With HSE06, we obtain for a (111) slab of YbPt<sub>3</sub> (Pm-3m, cubic) (7.0 Å film) a computed band gap of 0.00 eV. Calculations on a (001) slab of Ti<sub>2</sub>Nb<sub>3</sub>N<sub>5</sub> (C2/m, monoclinic) (9.7 Å film) with r2SCAN yield a D(E) averaged from about 0.2 eV below to about 0.2 eV above E<sub>F</sub> of 0.366 states/eV per atom. With HSE06, we obtain for a (100) slab of Sc<sub>2</sub>InGa<sub>2</sub>N<sub>5</sub> (C2/m, monoclinic) (10.4 Å film) a VBM depth below vacuum of 5.31 eV. With r2SCAN, we obtain for a (10-10) slab of Nb<sub>2</sub>Ni<sub>3</sub>Si (P6<sub>3</sub>/mmc, hexagonal) (4.2 Å film) a D(E) averaged from about 0.2 eV below to about 0.2 eV above E<sub>F</sub> of 1.304 states/eV per atom. With HSE06, we obtain for a (010) slab of SrCuBiSe<sub>3</sub> (P2<sub>1</sub>/m, monoclinic) (6.1 Å film) a computed E<sub>g</sub>^dir of 1.535 eV. With HSE06, we obtain for neutral antisite sulfur on the selenium sublattice (site 5 of 5) in Be<sub>2</sub>Zn<sub>4</sub>SSe<sub>5</sub> (P3m1, trigonal) (48-atom cell) a computed largest eigenvalue gap in the neighborhood of the Fermi level of 2.846 eV and a computed energy of the lowest unoccupied state relative to the highest occupied state of 2.846 eV. With HSE06, we obtain for a (110) slab of FeCo<sub>4</sub>Pt<sub>5</sub> (Pmmm, orthorhombic) (8.6 Å film) a work function Φ of 4.85 eV. With PBEsol, we obtain for a (010) slab of SrMgAu (Pnma, orthorhombic) (8.9 Å film) a surface formation energy of 0.73 J/m^2. With SevenNet-l3i5 (machine-learned potential), we obtain for a phosphorus-on-sulfur substitution in LiLuS<sub>2</sub> (R-3m, rhombohedral) (1 in 14) a substitutional energy of 2.51 eV. Calculations on a neutral Co vacancy (site 3 of 3) in Fe13Co3 (P4/mmm) (32-atom cell) with PBEsol yield a D(E) averaged from about 0.4 eV below to about 0.4 eV above E<sub>F</sub> of 0.890 states/eV per atom, a DOS spin polarization near E<sub>F</sub> of 14.64 %, a total spin magnetic moment of the cell of 69.39 Bohr magnetons and a max. atomic spin moment m<sub>s</sub> of 2.544 Bohr magnetons. With PBEsol, we obtain for the (100) surface of Zn5S4Te (I-4) (17.4 Å film) a VBM depth below vacuum of 5.72 eV. With LDA, we obtain for a (110) slab of La<sub>4</sub>GeP<sub>2</sub> (Cmcm, orthorhombic) (8.1 Å film) a work function Φ of 2.59 eV.